r2SCAN gives Hg2SeS (Cm) a polycrystalline shear wave velocity of 1.326 km s⁻¹ and a θD from the mean sound velocity of 147.2 K. PBEsol predicts that Ta2Nb2As7P (P1) has a polycrystalline shear wave velocity of 3.431 km s⁻¹ and a θD from the mean sound velocity of 436.0 K. SevenNet-l3i5 (machine-learned potential) gives W₇TaAs₈ (Cm) a polycrystalline shear wave velocity of 1.852 km s⁻¹ and a θD from the mean sound velocity of 243.4 K. PET-OMat-S (machine-learned potential) predicts that ordered LaCuAs₀.₂₅P₀.₇₅ (Imm2) has a polycrystalline shear wave velocity of 3.085 km s⁻¹ and a θD from the mean sound velocity of 371.7 K. PET-OMat-S (machine-learned potential) gives Mn3CrAl4B4 (Cm) a polycrystalline shear wave velocity of 3.144 km s⁻¹ and a θD from the mean sound velocity of 471.6 K. PET-MAD-S 1.6 (machine-learned potential) gives Cu4Pd2AuSn (Amm2) a polycrystalline shear wave velocity of 1.835 km s⁻¹ and a θD from the mean sound velocity of 253.6 K. PET-OMat-S (machine-learned potential) predicts that Ni₂CoW₃Ti₆ (Cmmm) has a polycrystalline shear wave velocity of 2.369 km s⁻¹ and a θD from the mean sound velocity of 323.3 K. Stillinger-Weber (force field) predicts that ordered Zn₀.₅Hg₀.₅S₀.₅Se₀.₅ (Cc) has a polycrystalline shear wave velocity of 2.039 km s⁻¹ and a θD from the mean sound velocity of 236.2 K. PET-OMat-S (machine-learned potential) gives Al₂Zn₂Fe₃Mn (Fmmm) (remark: doubtful: it relaxed to a cell whose proportions differ from the given one's by over 8%) a polycrystalline shear wave velocity of 2.954 km s⁻¹ and a θD from the mean sound velocity of 419.4 K. PBEsol predicts that ordered Pd₅Se₀.₅S₀.₅ (P1̄) has a polycrystalline shear wave velocity of 1.988 km s⁻¹ and a θD from the mean sound velocity of 273.2 K. MACE-MPA-0 (machine-learned potential) predicts that Sc₅Sb₂As₂S (Imm2) has a polycrystalline shear wave velocity of 3.094 km s⁻¹ and a θD from the mean sound velocity of 363.6 K. PET-OMat-S (machine-learned potential) gives Pt₃AlCu₂Ti₄ (Amm2) a polycrystalline shear wave velocity of 2.330 km s⁻¹ and a θD from the mean sound velocity of 316.3 K. PET-OMat-S (machine-learned potential) predicts that Ga₃InTi₂Ca (Fmm2) has a polycrystalline shear wave velocity of 2.684 km s⁻¹ and a θD from the mean sound velocity of 331.6 K. MACE-MPA-0 (machine-learned potential) gives ordered Sr₃Si₀.₂₅Ge₀.₇₅O (Pm) a polycrystalline shear wave velocity of 2.734 km s⁻¹ and a θD from the mean sound velocity of 304.8 K. PET-OMAD-S (machine-learned potential) predicts that ordered YPt₅Al₀.₅Ga₁.₅ (Amm2) has a polycrystalline shear wave velocity of 2.074 km s⁻¹ and a θD from the mean sound velocity of 277.1 K. PET-OMat-S (machine-learned potential) gives CsRb3Cd2Pb2 (Pm) a polycrystalline shear wave velocity of 1.018 km s⁻¹ and a θD from the mean sound velocity of 93.96 K. PET-OMAD-S (machine-learned potential) predicts that Zr2Nb2Ru (R3m) has a polycrystalline shear wave velocity of 2.423 km s⁻¹ and a θD from the mean sound velocity of 309.7 K. SevenNet-l3i5 (machine-learned potential) predicts that VNb₄Ta₃Zr₄N₄ (I4mm) has a polycrystalline shear wave velocity of 2.316 km s⁻¹ and a θD from the mean sound velocity of 312.9 K. PET-OMat-S (machine-learned potential) gives InPd₂RuMg₃Ge₂ (Amm2) a polycrystalline shear wave velocity of 2.187 km s⁻¹ and a θD from the mean sound velocity of 282.8 K. PET-MAD-S 1.6 (machine-learned potential) gives Mg3ZnCd2Se3Te3 (Cm) a polycrystalline shear wave velocity of 1.901 km s⁻¹ and a θD from the mean sound velocity of 205.1 K. PET-OMAD-S (machine-learned potential) predicts that Cu3AgSi2S2Se4 (P1) has a polycrystalline shear wave velocity of 2.211 km s⁻¹ and a θD from the mean sound velocity of 272.9 K. PET-OMat-S (machine-learned potential) predicts that Co₄Fe₅WVTi (P1) has a polycrystalline shear wave velocity of 2.567 km s⁻¹ and a θD from the mean sound velocity of 372.5 K. MACE-MPA-0 (machine-learned potential) predicts that K4Ag2Au2Se3S (Imm2) has a polycrystalline shear wave velocity of 1.698 km s⁻¹ and a θD from the mean sound velocity of 185.5 K. r2SCAN gives NiCu₃TeSe₃ (R3m) a polycrystalline shear wave velocity of 1.493 km s⁻¹ and a θD from the mean sound velocity of 179.6 K. PBEsol gives ordered ScPt₅Sb₀.₅As₀.₅ (I4/mmm) a polycrystalline shear wave velocity of 2.126 km s⁻¹ and a θD from the mean sound velocity of 279.2 K. MACE-MPA-0 (machine-learned potential) gives RhNi₅Mo₄Mg₂ (I4/mmm) a polycrystalline shear wave velocity of 2.960 km s⁻¹ and a θD from the mean sound velocity of 412.6 K. PET-OMat-S (machine-learned potential) gives Ag₅LiY₄La₂ (I4/mmm) a polycrystalline shear wave velocity of 1.730 km s⁻¹ and a θD from the mean sound velocity of 196.1 K. Stillinger-Weber (force field) predicts that Zn₄Cd₂STe₄Se (Cm) has a polycrystalline shear wave velocity of 2.180 km s⁻¹ and a θD from the mean sound velocity of 240.0 K. r2SCAN gives ordered Hf₀.₇₅Zr₀.₂₅TiAs (Amm2) a polycrystalline shear wave velocity of 2.930 km s⁻¹ and a θD from the mean sound velocity of 375.5 K. PET-MAD-S 1.6 (machine-learned potential) predicts that ordered Be₃Cd₀.₅Hg₀.₅S₄ (F4̄3m) has a polycrystalline shear wave velocity of 3.209 km s⁻¹ and a θD from the mean sound velocity of 415.1 K. PBEsol predicts that Al₂InP₃ (Cc) has a polycrystalline shear wave velocity of 3.519 km s⁻¹ and a θD from the mean sound velocity of 417.1 K. PBEsol predicts that InGaS2 (C2/c) has a polycrystalline shear wave velocity of 1.571 km s⁻¹ and a θD from the mean sound velocity of 182.9 K.